{"compound": "Ta4Pt5Zn", "space_group": "P4/mmm, no. 123", "method": "r²SCAN", "interband contribution to ε2 at 3 eV": 14, "interband contribution to ε2 at 5 eV": 11}
{"compound": "Tl3Sc3USe8", "space_group": "R-3m, no. 166", "method": "r2SCAN+rVV10", "V/N [Å3/atom]": 27.8}
{"compound": "Sr5PbSe6", "space_group": "C2/m, no. 12", "method": "r2SCAN+rVV10", "V/N [Å3/atom]": 30.2}
{"compound": "Sc6NiP2", "space_group": "P-62m, no. 189", "method": "r²SCAN", "wavelength of the reflectance dip [nm]": 560, "reflectance at the dip minimum [%]": 37}
{"compound": "CrTiWO6", "space_group": "P42nm, no. 102", "method": "r2SCAN+U shifted to the HSE06 gap", "calculated E_onset − Eg [eV]": 0.50, "direct absorption onset at α = 10 μm⁻¹ [eV]": 2.08, "direct-transition absorption coefficient α(589 nm) [per μm]": 13, "η_max of an ideal 0.5 μm thick solar cell (direct transitions only) [%]": 20.9}
{"compound": "Sr2CuF7", "space_group": "C2/c, no. 15", "method": "r²SCAN", "elastic stiffness C11 [GPa]": 90.7, "elastic stiffness C12 [GPa]": 35.9, "elastic stiffness C13 [GPa]": 20.7, "elastic stiffness C22 [GPa]": 53.5, "elastic stiffness C23 [GPa]": 16.2, "elastic stiffness C33 [GPa]": 56.1}
{"compound": "Fr3MoF7", "space_group": "P4/mbm, no. 127", "method": "r2SCAN+U", "V/N [Å3/atom]": 22.2}
{"compound": "BaBiO2(NO3)", "space_group": "Cm, no. 8", "method": "r²SCAN", "N 2p orbital occupancy per atom": 1.8, "VBM-referenced center of mass of the occupied N 2p partial DOS [eV]": -8.99, "O 2p orbital occupancy per atom": 4.8, "VBM-referenced center of mass of the occupied O 2p partial DOS [eV]": -3.25}